{"compound": "PbSnO2", "space_group": "No. 25", "system": "2D form, 1 layer thick", "method": "r2SCAN+rVV10", "calculated smallest direct gap [eV]": 2.767}